Calculated properties

When a substitutional Te impurity at the P site paired with a substitutional Zn impurity at the Ga site (Te_P–Zn_Ga) in 3C-GaP (charge 0, atom: Zn with 3 P at 2.32 Å and 1 Te at 2.65 Å, part of the defect) is calculated with r2SCAN, the Bader charge of Zn (ground state) is 0.60 e.
We ran PBEsol on rescaled r2SCAN geometries on an extra N atom in amorphous W2C (in one cell, at the highest saddle of the easiest endless path, with nearby atoms W 2.04, W 2.05, W 2.07, W 2.32, W 2.37, W 2.56 Å away, without zero-point energy) (remark: not checked against measurements; a most stable site has a host atom moved to another place, and a lower one may have been missed; for H in metallic glasses such barriers are mostly above the measured ones; a learned potential made the glass) and found that its activation energy of diffusion is 2.93 eV.
We ran LAK on r2SCAN geometries on an O atom (bonded to 2 In and 2 Zn; 3.52 Å from the defect) at interstitial H (charge +1; as a hydroxyl; nearest metals Zn at 2.2 Å, Zn at 2.5 Å, In at 2.7 Å, In at 2.8 Å and Zn at 2.8 Å) in amorphous In-Zn-O with In:Zn = 1:3 (remark: such values missed their lab check; a learned potential made the glass) and found that its quadrupole coupling C_Q of ¹⁷O is -3.75 MHz.
When a substitutional Os impurity at the Ti site (Os_Ti) in tetragonal O₃SrTi in I4/mcm, No. 140 (charge +1, spin 3/2, about C1 symmetry, nucleus: Os with 6 O at 1.93 to 1.96 Å, part of the defect and with the most spin) is calculated with HSE06 (remark: transition-metal guests' couplings missed their lab check; much of the isotropic part may be the PAW potential's error; the PAW potential made test molecules' isotropic parts too large; some of the distortion may be the host's own; the orbital term is left out, and may be large; the isotropic part lacks core polarization; in a test radical the isotropic part was over 25% off the all-electron value), the principal ¹⁸⁹Os hyperfine value (smallest in size) is -322 MHz, the principal ¹⁸⁹Os hyperfine value (middle in size) is -322 MHz and the principal ¹⁸⁹Os hyperfine value (largest in size) is -322 MHz.
When Zn/Hf co-substituted GaN in the layered hexagonal phase, kept flat, with cation-site fractions of 16.7% and 16.7%, respectively (epitaxially strained to the (0001) plane of the wurtzite phase at -2% biaxial strain, single Ga₃₂Zn₈Hf₈N₄₈ SQS) is calculated with r2SCAN+rVV10, the volume per cation site is 23.19 Å³, the c/a ratio is 1.645 and the mean in-plane stress (positive if tensile) is -24.3 GPa.
We ran PBE0-D3(BJ)/SMD//B3LYP-D4 on the Si–N bond-breaking reaction between H₂F₃⁻ and a cluster mimicking silicon nitride (Si(NHSiH₃)₂(NH₂)-NHSiH₃) under aqueous conditions (explicit solvation by 3 further H2O, 1 mol dm⁻³ etchant, by an associative mechanism) (remark: this method missed its lab check) and found that its Gibbs energy of the reactant complex relative to the separated reactants (25 °C) is -7.7 kJ/mol, its Gibbs energy of the first transition state relative to the separated reactants (Si-F forms, 25 °C) is 30.5 kJ/mol, its Gibbs energy of the first intermediate relative to the separated reactants (adduct, 25 °C) is -34.3 kJ/mol, its Gibbs energy of the second transition state relative to the separated reactants (2 H transfers, 25 °C) is -5.1 kJ/mol, its Gibbs energy of the second intermediate relative to the separated reactants (adduct, 25 °C) is -17.5 kJ/mol and its Gibbs energy of the third intermediate relative to the separated reactants (adduct, 25 °C) is -18.4 kJ/mol.
When an O atom (bonded to 1 In and 3 Zn at 1.92 to 2.30 Å) in amorphous In-Ga-Zn oxide (In:Ga:Zn = 1:1:4) (defect-free, quenched sample 5) is calculated with HSE06 on r2SCAN geometries (remark: such values missed their lab check; a learned potential made the glass), the quadrupole coupling C_Q of ¹⁷O is -2.05 MHz.
When a substitutional Zr impurity at the Y site paired with a substitutional Zr impurity at the Y site (Zr_Y–Zr_Y) in C-type O₃Y₂ (charge -1, spin 1/2, on the Y site with 6 O at a mean 2.28 Å and the Y site with 6 O at a mean 2.28 Å, about C1 symmetry, nucleus: O with 4 Y at 2.24 to 2.34 Å, 4.05 Å from the atom with the most spin) is calculated with PBEsol on HSE06 geometries, the isotropic ¹⁷O hyperfine coupling a is -8.84 MHz, the axial ¹⁷O hyperfine coupling b (A∥ = a + 2b) is -2.12 MHz, the quadrupole coupling eQVzz/h of ¹⁷O is -0.79 MHz and the net spin on the atom (in its Voronoi cell) is 0.042 electrons.
When HfO₂ (polar orthorhombic, No. 29) doped with Sr and Mo on 6.25% and 6.25% of the cation sites respectively (relaxed lattice parameters and positions (zero stress), one Hf₂₈Sr₂Mo₂O₆₄ SQS, no configurational averaging) is calculated with HSE06 (remark: not checked against measurements), the mean optical permittivity is 4.49.
We ran harmonic transition-state theory on RPBE//rev-vdW-DF2 on the surface reaction HCOOH* → HCOO* + H* over Rh(111) in the presence of 1.3 adsorbed acac groups per nm² (1.57 nm² cell, acac: acetylacetonate) (remark: any barrier to entering the layer is left out) and found that its log10 of the reaction probability per collision from the gas (300 °C, if the layer doesn't block it) is -5.5.
When the reaction SiH2Cl2(g) → SiHCl2* + H* (dissociative adsorption; SiHCl2 goes to the Sb atom and H to the Si atom) at the two atoms of one dimer (bare Si and bare Sb) on clean Si(001)-2x1 (2.36 nm² surface cell) is calculated with RPBE//r2SCAN+rVV10 (remark: r2SCAN+rVV10 missed its lab check on barriers; a bare dimer is flat rather than buckled in some state; a lower path may exist; the saddle covers only part of the step), the activation barrier (from the adsorbed state) is 0.35 eV and the transition-state energy (relative to the separated reactants) is 0.52 eV.
We ran LAK on r2SCAN geometries on a Ga atom (bonded to 4 O; 3.82 Å from the defect) (the lower in coupling of 2 such) at interstitial H (charge -1; as a hydroxyl; nearest metals Ga at 2.6 Å, Ga at 2.7 Å, In at 2.7 Å, In at 2.8 Å and In at 3.2 Å) in amorphous 3:1:1 indium-gallium-zinc oxide (remark: such values missed their lab check; a learned potential made the glass; metals trap two of the electrons, and in HSE06 such forms are almost never as stable as charge +1; the sign means little, as η is near 1) and found that its quadrupole coupling C_Q of ⁷¹Ga is -22.3 MHz.